## PZn2Zr6 (space group P-62m)
AM05 results
formation energy: -0.51 eV/atom

## CdAs2 (cadmium diarsenide) (space group I4122), -3% (110) biaxial strain
PBEsol results
lowest optical phonon at the zone centre (negative if imaginary): 41.73 cm⁻¹